Simulation summary

| Crystal | Case | Method | Remark | Electronic energy of the singlet relative to the triplet [eV] |
|---|---|---|---|---|
| gaseous V(O)Me | name: methyloxovanadium | B2GP-PLYP-D3(BJ)//ωB97X-D3(BJ) | the singlet is spin-contaminated, so the true gap is probably about twice this | 0.35 |
| gaseous ZrCp2 | name: bis(cyclopentadienyl)zirconium | r2SCAN-D4//ωB97X-D3(BJ) | the singlet is spin-contaminated, so the true gap is probably about twice this | 0.17 |
| gaseous TiCpF | name: (cyclopentadienyl)fluorotitanium | B2GP-PLYP-D3(BJ)//ωB97X-D3(BJ) | the singlet is spin-contaminated, so the true gap is probably about twice this | 0.32 |
| gaseous RuMeF3 | name: trifluoro(methyl)ruthenium | ωB97M-V//ωB97X-D3(BJ) | a ground state's spin is unsure | 0.05 |